Computed values

PdPt<sub>4</sub> in R-3m, no. 166 / r²SCAN (remark: the magnetic order is undecided) / net magnetic moment μ 0.29 μB/atom
Sc5GaS4 in I4/m / r²SCAN / net magnetic moment μ 0.00 μB/atom
KGaW<sub>6</sub>Te<sub>6</sub> in P-6, no. 174 / r²SCAN / net magnetic moment μ 0.00 μB/atom
K2Zn13Se14 in P-4m2 / r²SCAN+rVV10 / net magnetic moment μ 0.00 μB/atom
CsPt<sub>3</sub>O<sub>6</sub> in Cmcm, no. 63 / r²SCAN / net magnetic moment μ 0.00 μB/atom
SrRuH8 in I4mm / r²SCAN / net magnetic moment μ 0.00 μB/atom
Sc4Ir3Sn in P4/mmm / GGA-PBEsol / net magnetic moment μ 0.00 μB/atom
Y<sub>2</sub>BiO<sub>3</sub>Cl<sub>3</sub> in P2<sub>1</sub>/m, no. 11 / PBE0 / net magnetic moment μ 0.00 μB/atom